First-principles data

1. Ag2Cu3Al (space group P2/m), (001) surface, 13.1 Å film: r2SCAN+SOC work function 4.70 eV
2. HgSnBi2 (space group R-3m, No. 166), (11-20)-oriented surface, 4.4 Å thin film: PBEsol (remark: doubtful) work function 4.52 eV
3. Ta5Mo4Co, (110) film, about 9 Å thick, with Ni for the outermost Co: r²SCAN work function 4.72 eV
4. CrPd4, (001) slab, ~8 Å thick, outermost Cr replaced by Ta: r²SCAN work function 4.73 eV
5. NiCu2Sn4 (space group R-3m, No. 166), (10-11)-oriented surface, 10.8 Å thin film: LDA work function 4.36 eV
6. Sc4Te4Se (space group C2/m, No. 12), (110)-oriented surface, 15.1 Å thin film: r2SCAN+SOC work function 3.69 eV
7. HfZrAsP (space group R3m), (11-20) surface, 7.3 Å film: r²SCAN work function 3.94 eV
8. vanadium tetraphosphide (space group C2/m, No. 12), (001)-oriented surface, 4.9 Å thin film: LDA work function 5.43 eV
9. LaAgO (space group P4/nmm, No. 129), (100)-oriented surface, 10.0 Å thin film: PBEsol work function 2.44 eV
10. Ag5SnSe6 (space group C2/m, No. 12), (010)-oriented surface, 17.3 Å thin film: HSE06 work function 5.26 eV
11. PdSnSe3, Bi substituting for Se (next to 3 Pd) in a sheet, 1 in 12: PBEsol (remark: doubtful) work function 5.30 eV
12. Rh2In9 (space group P21/c, No. 14), (001)-oriented surface, 9.7 Å thin film: PBEsol work function 4.15 eV
13. La3In2 (space group Immm, No. 71), (010)-oriented surface, 3.7 Å thin film: HSE06 work function 3.81 eV
14. YZr2Ga (space group Cmcm), (110) surface, 4.2 Å film: LDA work function 3.28 eV
15. La3Ni2Si3 (space group Cmcm, No. 63), (110)-oriented surface, 7.6 Å thin film: r2SCAN+rVV10 work function 3.14 eV
16. WSeTe, Ga-on-W substitution (Ga_W) in a sheet, doped with 12.5% gallium: PBEsol (remark: doubtful) work function 4.93 eV
17. Si3C (space group Cmcm, No. 63), (001)-oriented surface, 8.3 Å thin film: r²SCAN work function 4.80 eV
18. LiC6 (space group P6/mmm), (10-10) surface, 11.2 Å film: r2SCAN+D3(BJ) work function 5.66 eV
19. Ni5Si2 (space group Cccm, No. 66), (010)-oriented surface, 11.0 Å thin film: r2SCAN+rVV10 work function 4.55 eV
20. AgInSn3 (space group C2/m, No. 12), (001)-oriented surface, 11.6 Å thin film: HSE06 work function 4.05 eV
21. Y3Ag3Si2Ge (space group P-62m, No. 189), (10-10)-oriented surface, 6.0 Å thin film: vdW-DF work function 2.65 eV
22. molybdenum phosphide, (110) slab, thickness t ≈ 8 Å: TM work function 4.39 eV
23. Al8Si (space group I4/mmm, No. 139), (101)-oriented surface, 3.6 Å thin film: PBEsol work function 4.45 eV
24. Li3CeSb2 (space group P-3m1, No. 164), (10-10)-oriented surface, 11.8 Å thin film: PBEsol work function 3.51 eV